| crystal | symmetry | system | method | result |
|---|---|---|---|---|
| Ag<sub>5</sub>PS<sub>4</sub>Cl<sub>2</sub> | #38 | shear strain of +3.38% between the [001] and [100] directions | GGA-PBEsol | energy relative to the unstrained cell 0.949 meV/atom; shear stress 0.441 GPa |
| alpha-lead fluoride | - | biaxial ε<sub>∥</sub> = +0.5%, (010) plane | SevenNet-0 (machine-learned potential) | energy relative to the unstrained cell 0.163 meV/atom; mean in-plane stress, positive in tension 0.303 GPa |